DFT results

formula; symmetry; experiment; theory; result
triclinic Y₃₆W₅SeO₇₂; P1̄, No. 2; -; r²SCAN; "ρ_calc 5.80 g/cm^3; energy above the lowest-energy combination of other phases 1 meV per atom; energy of cohesion 7.03 eV per atom"
tetragonal PdSe; P4₂/m, No. 84; density 7.8 g/cm³; r2SCAN+rVV10; "ρ_calc 7.78 g/cm^3; energy above the lowest-energy combination of other phases -15 meV per atom; energy of cohesion 3.95 eV per atom"
tetragonal Ga₄GeSb₂Te; I4̄, No. 82; -; r2SCAN+rVV10; "ρ_calc 5.50 g/cm^3; energy above the lowest-energy combination of other phases 5 meV per atom; energy of cohesion 3.25 eV per atom"
triclinic Cu₃AuIn₄Te₈; P1, No. 1; -; r2SCAN+rVV10; "ρ_calc 6.35 g/cm^3; energy above the lowest-energy combination of other phases 13 meV per atom; energy of cohesion 3.24 eV per atom"
BaZn2Si2O7; Cmcm; -; r2SCAN+rVV10; "ρ_calc 4.36 g/cm^3; energy above the lowest-energy combination of other phases -1 meV per atom; energy of cohesion 5.65 eV per atom"
monoclinic Sr₄V₄O₁₁; Pm, No. 6; -; r2SCAN+U; "ρ_calc 5.13 g/cm^3; energy above the lowest-energy combination of other phases 31 meV per atom"
orthorhombic Sc₂Zn₃Si; Pmc2₁, No. 26; -; r²SCAN; "ρ_calc 5.16 g/cm^3; energy above the lowest-energy combination of other phases 35 meV per atom; energy of cohesion 3.38 eV per atom; density of states at the Fermi level 0.19 per eV per atom"
Ti3Sn5S12; Pm; -; r2SCAN+rVV10; "ρ_calc 4.22 g/cm^3; energy above the lowest-energy combination of other phases 7 meV per atom; energy of cohesion 4.41 eV per atom"
theta-TaN; -; TaN (hexagonal, P-62m): density 14.36 g/cm³ (theoretical density), cohesive energy 7.8 eV per atom (atomization enthalpy at 298 K, thermochemical cycle); r²SCAN; "ρ_calc 15.03 g/cm^3; energy above the lowest-energy combination of other phases 22 meV per atom; energy of cohesion 7.71 eV per atom; density of states at the Fermi level 0.03 per eV per atom"
monoclinic NpRuGa₂; P2₁/m, No. 11; -; r²SCAN; "ρ_calc 10.95 g/cm^3; energy above the lowest-energy combination of other phases -59 meV per atom; energy of cohesion 4.64 eV per atom; density of states at the Fermi level 0.57 per eV per atom"
orthorhombic Th₃Co₂Si₃; Cmcm, No. 63; -; r²SCAN; "ρ_calc 9.14 g/cm^3; energy above the lowest-energy combination of other phases 38 meV per atom; energy of cohesion 5.82 eV per atom; density of states at the Fermi level 0.75 per eV per atom"
Ca5Al2Sb6; Pbam; density 4.26 g/cm³ (Ca5Ga2As6 type, single crystal, directly measured density, not X-ray); r2SCAN+rVV10; "ρ_calc 4.35 g/cm^3; energy above the lowest-energy combination of other phases -20 meV per atom; energy of cohesion 3.66 eV per atom"
tetragonal RbIn₄; I4/mmm, No. 139; -; r2SCAN+rVV10; "ρ_calc 5.99 g/cm^3; energy above the lowest-energy combination of other phases -40 meV per atom; energy of cohesion 2.52 eV per atom; density of states at the Fermi level 0.26 per eV per atom"
orthorhombic MgZr₈; Cmcm, No. 63; -; PBEsol; "ρ_calc 6.25 g/cm^3; energy above the lowest-energy combination of other phases 38 meV per atom; density of states at the Fermi level 0.90 per eV per atom"
La5In3Br; P63/mcm; -; r2SCAN+rVV10; "ρ_calc 6.51 g/cm^3; energy above the lowest-energy combination of other phases -1 meV per atom; energy of cohesion 4.24 eV per atom; density of states at the Fermi level 0.75 per eV per atom"
monoclinic CaC; C2/m, No. 12; -; rev-vdW-DF2; "ρ_calc 1.98 g/cm^3; energy above the lowest-energy combination of other phases 125 meV per atom; density of states at the Fermi level 0.53 per eV per atom"
antiperovskite Sc₃InN; Pm3̄m, No. 221; -; revTPSS; "ρ_calc 5.00 g/cm^3; density of states at the Fermi level 0.47 per eV per atom"
Zr4Pt2C; Fd-3m; -; r²SCAN; "ρ_calc 10.24 g/cm^3; energy of cohesion 6.97 eV per atom; density of states at the Fermi level 0.662 per eV per atom"
monoclinic Th(HF)(HNO₃)₁₅(XeF₂)₁₄(NO₃)XeF₃; Cm, No. 8; -; r2SCAN+D4; "ρ_calc 3.42 g/cm^3; energy above the lowest-energy combination of other phases 155 meV per atom"
Mo5Ge3; I4/mcm; -; r²SCAN; "ρ_calc 9.63 g/cm^3; energy above the lowest-energy combination of other phases 47 meV per atom; energy of cohesion 5.07 eV per atom; density of states at the Fermi level 0.53 per eV per atom"
μ-Nb6Fe7; R-3m; -; r²SCAN; "ρ_calc 8.37 g/cm^3; energy above the lowest-energy combination of other phases -6 meV per atom; energy of cohesion 5.51 eV per atom; density of states at the Fermi level 0.80 per eV per atom"
tetragonal CaCo₂Si₂; I4/mmm, No. 139; -; r2SCAN+rVV10; "ρ_calc 4.85 g/cm^3; energy above the lowest-energy combination of other phases -45 meV per atom; energy of cohesion 4.92 eV per atom; density of states at the Fermi level 0.32 per eV per atom"
orthorhombic TaPt₃; Pmmn, No. 59; -; r²SCAN; "ρ_calc 20.40 g/cm^3; energy above the lowest-energy combination of other phases -73 meV per atom; energy of cohesion 7.01 eV per atom; density of states at the Fermi level 0.50 per eV per atom"
tetragonal Ga₂GeTe; I4̄2d, No. 122; -; r²SCAN; "ρ_calc 5.31 g/cm^3; energy above the lowest-energy combination of other phases -20 meV per atom; energy of cohesion 3.20 eV per atom"